First-principles data

scalar-relativistic Hartree-Fock predicts that a free pair of neutral germanium and tungsten atoms (lowest electronic state found, relative to the separate atoms) (remark: not checked against measurements; lacks spin-orbit coupling, which matters here) has an energy relative to the separated atoms at R = 1 Å of 183.4 eV, an energy relative to the separated atoms at R = 1.1 Å of 117.7 eV, an energy relative to the separated atoms at R = 1.2 Å of 76.90 eV, an energy relative to the separated atoms at R = 1.3 Å of 50.12 eV, an energy relative to the separated atoms at R = 1.4 Å of 32.62 eV and an energy relative to the separated atoms at R = 1.5 Å of 21.26 eV.

r2SCAN+rVV10 predicts that one Ca atom on free-standing monolayer 1H-MoS2 with a 21.8° tilt boundary of pentagons and heptagons, with S-S bonds (where it lands) (remark: the spin state depends on the k-mesh) has a Hirshfeld spin moment of Ca of 0.00 Bohr magnetons and a net magnetic moment (spin) of 2 Bohr magnetons.

optB88-vdW//r2SCAN+rVV10 predicts that bis(cyclopentadienyl)dimethylhafnium adsorbed on a full inhibitor layer of (dimethylamino)trimethylsilane (bound by SiMe3(NMe2) + H* → SiC3H9* + C2H7N; 2.8 per nm²) on amorphous SiO2 with 4.1 OH/nm² (1.45 nm² cell) (remark: not checked against measurements; one patch of a glass that a learned potential made; the slab has a lower form) has a molecular adsorption energy (negative if bound) of -0.80 eV.

r2SCAN gives the Se_O defect in InGaZnO4 (IGZO) (P2/m) (with its cations ordered, on the O site with 1 Ga + 3 In neighbours at a mean 2.15 Å, net spin 0 μB at charge +4 and 1 μB at charge +3) (remark: it has rearranged away from the named sites; one charge is never the lowest (negative U); an unsure charge correction; this method missed its lab check) a charge-state transition level (+4/+3) referenced to the VBM of 0.58 eV and a charge-state transition level (+4/+3) under the CBM of 1.21 eV.

r2SCAN-D4//ωB97X-D3(BJ) gives the EI fragmentation SiF3(SH) + e⁻ → [SH]⁺ + SiF3 + 2e⁻ (gas phase) (remark: not checked against measurements) a reaction threshold energy from thermochemistry at 0 K of 14.35 eV.

LAK on r2SCAN geometries gives an In atom (neighbours O at 2.11, 2.12, 2.14, 2.26, 2.32 and 2.38 Å; H at 2.20 Å; nearest metal In at 3.24 Å; 2.2 Å from the defect) at interstitial H (charge 0; as H on metal; nearest metals In at 2.2 Å, In at 2.6 Å, Ga at 2.6 Å, In at 2.7 Å and In at 3.0 Å) in amorphous indium gallium zinc oxide with an atomic ratio of In:Ga:Zn = 4:1:1 (remark: a learned potential made the glass; the structure isn't a minimum in HSE06; the isotropic part lacks core polarization; this form is never the stable one in HSE06) an isotropic hyperfine parameter a for In-115 of -344 MHz, a ¹¹⁵In hyperfine interaction along the principal axis of weakest coupling of -327 MHz, an intermediate-magnitude principal value of the ¹¹⁵In hyperfine tensor of -350 MHz and a ¹¹⁵In A-tensor principal value (largest by absolute value) of -356 MHz.

B2GP-PLYP-D3(BJ)//ωB97X-D3(BJ) gives gaseous SiH3(NsBu2) (name: (di-sec-butylamino)silane (DSBAS)) (remark: not checked against measurements) an ionization energy without geometry relaxation of 7.94 eV and an adiabatic ionisation energy of 7.55 eV.

optB88-vdW//rev-vdW-DF2 gives C2(ads) on O-precovered Mo(110) with an O areal density of 10.7 × 10^14 cm⁻² (1.12 nm² cell) (remark: the same calculation in rev-vdW-DF2 missed its lab check on clean surfaces; the layer rearranges into a higher form than its reference, and a lower one may exist; the layer has a lower arrangement that the search missed) a reaction energy of formation from gaseous CH4 and gaseous H2 of 3.63 eV and a change in adsorption energy relative to the clean surface (positive = weaker binding) of 2.00 eV.

harmonic transition-state theory on rev-vdW-DF2 gives the reaction RhCp(CO)2* → Rh(CO)2* + (Cp)* on Rh(111) precovered with 5.1 H per nm² (1.57 nm² cell) (remark: this method missed its lab check on clean surfaces' barriers; only an estimate, as no saddle converged; may be too fast, as any rise to the separated fragments isn't counted; DFT didn't follow the whole path) a log10 kf(200 °C) in s⁻¹ of 7.7, a log10 kf(300 °C) in s⁻¹ of 8.6, a log10 kf(400 °C) in s⁻¹ of 9.2 and a common logarithm of the reaction probability per surface collision from the gas phase at 300 °C, layer blocking not included of 0.0.

ωB97X-D3(BJ) gives gaseous Os(OH)3 (name: trihydroxoosmium) a zero-point energy of 1.133 eV, a harmonic frequency of the softest vibrational mode of 60 cm⁻¹ and a largest harmonic wavenumber of 3831 cm⁻¹.

r2SCAN+rVV10 predicts that As on Al's site in AlSb (F-43m) has a number of singly occupied orbitals in the +2 charge state of 0.0, a number of singly occupied orbitals in the +1 charge state of 1, a number of singly occupied orbitals in the 0 charge state of 0.0 and a local magnetic moment on the As atom in charge state +1, within its PAW sphere of 0.07 Bohr magnetons.

transition-state theory on CCSD(T)//ωB97M-V gives the gas-phase reaction BH2(OMe) → BH3 + HCHO (remark: not checked against measurements) a lg(k∞/s⁻¹) at T = 200 °C of -12.7, a lg(k∞/s⁻¹) at T = 300 °C of -8.1 and a lg(k∞/s⁻¹) at T = 400 °C of -4.8.

DD-RSH-CAM gives the Zn_Ca defect in fluorite calcium fluoride (remark: this charge state isn't settled) a minimum Zn–F interatomic distance in charge state +2 of 1.93 Å, a Zn off-site displacement, q = +2 of 0.61 Å, a minimum Zn–F interatomic distance in charge state +1 of 2.01 Å, a Zn off-site displacement, q = +1 of 0.37 Å, a minimum Zn–F interatomic distance in charge state 0 of 2.04 Å and a Zn off-site displacement, q = 0 of 0.01 Å.

r2SCAN on r2SCAN+rVV10 geometries gives one NH3 molecule in non-crystalline silicon oxycarbide containing 9 atom % C but no H (simulation cell Si42C10O64) (at one cell's bottleneck, in a ring of 14 Si, 2 C and 12 O atoms, centred 2.97 Å from the nearest atom of the undisturbed glass, closest contact H to O 2.45 Å) (remark: not checked against measurements; the glass is a bond-switching model; for the intact gas, which may also react with the glass; a lower path may be missing) an activation energy for permeation, from the gas phase to the top of the easiest path through the glass of -0.07 eV and an energy barrier for diffusion along the easiest path through the glass (highest point minus lowest-energy site) of 0.50 eV.

HSE06 gives Ag substituting for Sn in free-standing monolayer SnO (remark: the defect holds the carrier little better than the perfect sheet does; the carrier is lower when delocalised; an unsure charge correction; such values missed their lab check) a charge-state transition level (+2/+1) referenced to the VBM of -0.61 eV, a charge-state transition level (+2/+1) under the CBM of 4.60 eV and a position of the +2/+1 defect transition level relative to E_vac of -6.71 eV.

r2SCAN+rVV10 gives a 4-atom Ni cluster on monolayer WSe2 (remark: this method missed its lab check; reactions weren't searched for, so a lower one may exist) an energy of the surface-bond-breaking configuration relative to the lowest-energy intact configuration of -2.06 eV.